formula & symmetry & case & theory & remark & result \\
\hline
gaseous OsBr⁺ & - & quintet, cation of: osmium monobromide & ωB97X-D3(BJ) & - & osmium–bromine distance 2.261 Å \\
O interstitial in amorphous Ga-Zn-O (Ga:Zn = 5:1) & - & at a site where it rests at charge 0 as a peroxide ion, with O bonded to Ga at 1.87 Å, and O bonded to Ga at 1.87 Å, Ga at 2.11 Å & HSE06 & a learned potential made the glass; not checked against measurements, and a related check on crystals missed; one site in one model; includes a lasting rearrangement of the glass & ε(0/2−) − E_v 1.73 eV \\
cubic Pt7Cu & Fm-3m, no. 225 & r2SCAN-optimized geometry & r2SCAN & - & average Fermi velocity 5.54 ×10⁵ m/s \\
amorphous Ta2O5 surface with an OH density of 4.7 nm⁻² & - & reaction O-H* + O-Hf(NMe2)3* → (O)2Hf(NMe2)2* + HNMe2 (later ligand exchange; following O-H* + Hf(NMe2)4 → O-Hf(NMe2)3* + HNMe2; the grafted Hf is bonded to one O and one OH of the surface), 1.27 nm² slab cell & ωB97M-V//r²SCAN+rVV10 & not checked against measurements; one patch of a glass that a learned potential made; the initial surface has a lower form & reaction energy to the separated products 0.70 eV; reaction energy to infinitely separated products (best site among those sampled) -0.21 eV; reaction energy, final state = products on the surface before desorption -1.16 eV \\
Al(Me-amd)I* → Al(Me-amd)* + I* on the Al/Co-terminated CoAl(110) surface & - & Me-amd: N,N'-dimethylacetamidinate & r²SCAN+rVV10//rev-vdW-DF2 & this method puts whole depositions too far uphill; a bond is so stretched that an adsorbate may be little more than its pieces; the slab's lower magnetic state isn't used & reaction energy E_rxn, non-interacting separate adsorbates -0.04 eV \\
an isolated pair of neutral Tl and Bi atoms & - & lowest electronic state found, classical scattering by the repulsive part of the potential, by centre-of-mass energy & scalar-relativistic ωB97M-V & not checked against measurements & σ_MT(E = 100 eV) 6.34 Å²; σ_MT(E = 300 eV) 4.28 Å²; σ_MT(E = 1000 eV) 2.55 Å²; σ_MT(E = 3000 eV) 1.46 Å² \\
a 6-atom Mo cluster on Ir(111) & - & lowest form found, unreacted with the surface & r²SCAN+rVV10 & this method missed its lab check; rests on an intact structure that is metastable against reacting with the surface & energy required to break up into separate 4- and 2-atom clusters on the surface 1.02 eV \\
wurtzite AlN & - & H(i)–Vac(Al) pair, charge -2, atom: Al with 4 N at 1.79 to 1.91 Å, 3.1 Å from the defect & HSE06 ΔSCF on r²SCAN geometries & such values missed their lab check, which had only other elements & E_B(Al 2p) − E_B(Al 2p, perfect crystal) -1.37 eV \\
bixbyite In2O3 & Ia-3, no. 206 & Cu(In), at the In site with 6 O neighbors (average distance 2.19 Å), spin moment 2 μB in the 0 charge state and 1 μB in the -1 charge state, with the 0 charge state in a metastable structure & HISS & such barriers missed their lab check, and real ones can be far lower & height of the crossing point above the initial-state minimum in the configuration coordinate diagram, electron capture at q = 0 0.21 eV; Marcus barrier for conduction-band electron capture by the 0 charge state 0.28 eV \\
Ce-doped polar orthorhombic HfO2 (Pca2₁) with Ce on 6.25% of cation sites & - & biaxially strained (-2%) (111) film, single Hf30Ce2O64 SQS, coherent polarization reversal through the tetragonal structure & r2SCAN & the same calculation in r2SCAN+rVV10 missed its lab check; the tetragonal structure is distorted; real films switch at far lower fields & intrinsic E_c from the steepest slope of the path (forward) 24.9 MV/cm; backward intrinsic coercive field (maximum-slope estimate from the switching path) 14.2 MV/cm \\
amorphous InGaZnO4 & - & O atom (bonded to 1 In and 2 Ga; to 1 In, 2 Ga and 1 Zn without the defect; 3.87 Å from the defect) at interstitial H (charge -1; as a hydroxyl; nearest metals Zn at 2.4 Å, Ga at 2.5 Å, Ga at 2.5 Å, In at 2.7 Å and Zn at 3.2 Å) & HSE06 on r²SCAN geometries & such values missed their lab check; a learned potential made the glass; metals trap two of the electrons, and in HSE06 such forms are almost never as stable as charge +1; includes a lasting rearrangement of the glass & nuclear quadrupole coupling constant C_Q of ¹⁷O 4.31 MHz \\
amorphous HfO2 surface with an OH density of 6.7 nm⁻² & - & reaction O-H* + RuCp2 → O-Ru(C5H5)* + CpH (RuCp2 = bis(cyclopentadienyl)ruthenium), lateral cell area 1.19 nm², under 10 Pa of gas & transition-state theory on HSE06-D3(BJ)//r²SCAN+rVV10 & r2SCAN+rVV10 missed its lab check on sticking probabilities; one patch of a glass that a learned potential made & log10 of the net turnover frequency in s⁻¹ at 150 °C, neglecting competing reactions -16.6; log10 of the net turnover frequency in s⁻¹ at 250 °C, neglecting competing reactions -12.3; log10 of the net turnover frequency in s⁻¹ at 350 °C, neglecting competing reactions -10.4; log10 of the net turnover frequency in s⁻¹ at 450 °C, neglecting competing reactions -9.0 \\
CN on hydroxylated α-cristobalite SiO2(101) with 4.9 Q3 silanols per nm² & - & 0.61 intact molecules per nm² & r²SCAN+rVV10 & this method missed its lab check; at best metastable, as a reacted form is lower in r2SCAN+rVV10 & E_ads (negative for stable adsorption) -0.61 eV \\
bilayer of a-HfO2 on top of a-InGaZnO4 & - & Ga atom (bonded to 4 O at 1.83 to 1.85 Å; 5.9 Å into the amorphous InGaZnO4 from the interface) in a stack & HSE06 ΔSCF & atoms' shifts narrowly missed their lab check; one small model of the interface & Ga 2p core-level shift with respect to the mean binding energy in the a-InGaZnO4 interior -0.16 eV \\
HI(a) → H(a) + I(a) step on a hexagonal MoSi2(10-11) slab terminated by Si & - & - & rev-vdW-DF2 & not checked against measurements; the surface itself rearranges & reaction energy E_rxn, non-interacting separate adsorbates -1.68 eV \\
the aqueous cleavage of the Ti-O bond of Ti(OH)3-OSi(OH)3 (a cluster model of a silicate of Ti) by HF & - & 3 further explicit waters, etchant at 1 mol/L, a path on which the metal first binds the new group & LC-ωPBE-D3(BJ)/SMD//B3LYP-D4 & this method missed its lab check; the metal has fewer neighbors than in many solids, so may react far more easily than its film; the metal may hold too few waters; ωB97M-V's barriers on metals are below measured ones; forms with a further bridge, which can be much lower, were left out & ΔG‡ at 25 °C (maximum rise in G from the reactants or any prior minimum) 33.3 kJ/mol; decadic logarithm of the Eyring–Polanyi rate per bond in s⁻¹ at 25 °C with etchant at 1 mol dm⁻³ 7.0 \\